Simulation summary

When Cl6 K2 Ni1 [Fm-3m] is calculated with PBE, the cell volume per atom is 26 Å3/atom.
We ran r2SCAN on Al3 Ga1 Hf2 Zr3 [P6_3/mcm] and found that its cell volume per atom is 20 Å3/atom.
We ran PBE on Cs3KSiS4 [P21] (no spin) and found that its cell volume per atom is 37 Å3/atom.
When B6 Cd1 O10 [C2] is calculated with r2SCAN, the cell volume per atom is 10 Å3/atom.